Simulation summary

[r²SCAN+rVV10] a free-standing (101) film of 8 cation layers cut from monoclinic (P21/c) Hf0.5Zr0.5O2, Hf and Zr in alternate planes, with 3 H2O taken up on each face per 41 Å² cell (remark: not checked against measurements): layer-averaged bond length for cation layer 1 (layer 1 outermost, both faces averaged) = 2.103 Å, layer-averaged bond length for cation layer 2 (layer 1 outermost, both faces averaged) = 2.137 Å, layer-averaged bond length for cation layer 3 (layer 1 outermost, both faces averaged) = 2.133 Å, layer-averaged bond length for cation layer 4 (layer 1 outermost, both faces averaged) = 2.132 Å